Simulation summary

BaPdO₃ in P6₃cm / r²SCAN / Ba root mean square displacement (1D RMSD) at 298 K 0.097 angstrom / Pd root mean square displacement (1D RMSD) at 298 K 0.072 angstrom / O root mean square displacement (1D RMSD) at 298 K 0.092 angstrom
DyPdPb in P6̄2m / r²SCAN / Dy root mean square displacement (1D RMSD) at 298 K 0.092 angstrom / Pd root mean square displacement (1D RMSD) at 298 K 0.107 angstrom / Pb root mean square displacement (1D RMSD) at 298 K 0.088 angstrom
Bi₂Ge₂Te₅ in R3m / r²SCAN+rVV10 / Bi root mean square displacement (1D RMSD) at 298 K 0.117 angstrom / Ge root mean square displacement (1D RMSD) at 298 K 0.123 angstrom / Te root mean square displacement (1D RMSD) at 298 K 0.111 angstrom
ordered AgIn₀.₅Ga₀.₅S₂ in I4̄ / r²SCAN / Ag root mean square displacement (1D RMSD) at 298 K 0.177 angstrom / In root mean square displacement (1D RMSD) at 298 K 0.117 angstrom / Ga root mean square displacement (1D RMSD) at 298 K 0.109 angstrom / S root mean square displacement (1D RMSD) at 298 K 0.121 angstrom
K₆MgO₄ in P6₃mc / r²SCAN / K root mean square displacement (1D RMSD) at 298 K 0.128 angstrom / Mg root mean square displacement (1D RMSD) at 298 K 0.093 angstrom / O root mean square displacement (1D RMSD) at 298 K 0.113 angstrom
BaSeO₄ in P2₁/c / r²SCAN / Ba root mean square displacement (1D RMSD) at 298 K 0.099 angstrom / Se root mean square displacement (1D RMSD) at 298 K 0.093 angstrom / O root mean square displacement (1D RMSD) at 298 K 0.134 angstrom
LaZnF₅ in C2/c / r²SCAN / La root mean square displacement (1D RMSD) at 298 K 0.088 angstrom / Zn root mean square displacement (1D RMSD) at 298 K 0.093 angstrom / F root mean square displacement (1D RMSD) at 298 K 0.164 angstrom
Gd2S3-type Sc2O3 in Pnma / r²SCAN / Sc root mean square displacement (1D RMSD) at 298 K 0.069 angstrom / O root mean square displacement (1D RMSD) at 298 K 0.075 angstrom
Mg2Rh5GaB2 in P4/mbm / r²SCAN / Mg root mean square displacement (1D RMSD) at 298 K 0.085 angstrom / Rh root mean square displacement (1D RMSD) at 298 K 0.062 angstrom / Ga root mean square displacement (1D RMSD) at 298 K 0.064 angstrom / B root mean square displacement (1D RMSD) at 298 K 0.074 angstrom
TlPt2S3 in P-3m1 / r²SCAN / Tl root mean square displacement (1D RMSD) at 298 K 0.150 angstrom / Pt root mean square displacement (1D RMSD) at 298 K 0.099 angstrom / S root mean square displacement (1D RMSD) at 298 K 0.107 angstrom
ordered K₁.₅Na₀.₅ThO₃ in C2/c / r²SCAN / K root mean square displacement (1D RMSD) at 298 K 0.128 angstrom / Na root mean square displacement (1D RMSD) at 298 K 0.136 angstrom / Th root mean square displacement (1D RMSD) at 298 K 0.076 angstrom / O root mean square displacement (1D RMSD) at 298 K 0.101 angstrom
Cs₂SnGe₃O₉ in P6₃/m / r²SCAN / Cs root mean square displacement (1D RMSD) at 298 K 0.117 angstrom / Sn root mean square displacement (1D RMSD) at 298 K 0.069 angstrom / Ge root mean square displacement (1D RMSD) at 298 K 0.073 angstrom / O root mean square displacement (1D RMSD) at 298 K 0.112 angstrom